| compound | system | functional | remark | surface-normal component of the infrared intensity per cell [km/mol] |
|---|---|---|---|---|
| SiO2(101) (α-cristobalite, 4.9 single silanols/nm²) | band of the Hf-N stretch of NH2 bonded to Hf and N (mixed with the skeletal bend at NH bonded to Hf and N; one mode per cell) at the reacting site after the step O-HfCl3* + N2H4 → O-HfCl2(NHNH2)* + HCl (earlier: HfCl4 binds at O-H and loses Cl as HCl), cell area 1.6 nm² | r2SCAN+rVV10 | not checked against measurements; the product may have lower forms; less sure, as it couples to atoms that were held | 20 |
| (2×1) reconstruction of clean Si(001) | band of the umbrella of SiH3 bonded to C (mixed with the antisymmetric deformation of SiH3 bonded to C; one mode per cell) at the reacting site after the step SiH4(g) → SiH3* + H* (at the two atoms of one dimer (bare Si and bare C)), cell area 2.4 nm² | r2SCAN+rVV10 | not checked against measurements; this method's intensities are noisy on Si and Ge, and weak ones by twofold or more; the structure has an imaginary mode, so may not be a minimum; the product may have lower forms | 26 |
| β-Si3N4(0001) covered with NH2 (6.0 nm⁻²) and NH (6.0 nm⁻²) | band of the rock of CH3 bonded to Si (mixed with the antisymmetric Si-C stretch of CH3 bonded to Si; the 2nd highest in wavenumber of 3 such; 2 modes per cell) at the reacting site after the step N-H* + SiMe2(NMe2)2 → N-SiMe2(NMe2)* + HNMe2, cell area 1.5 nm² | rev-vdW-DF2 | not checked against measurements; the product may have lower forms | 7.8 |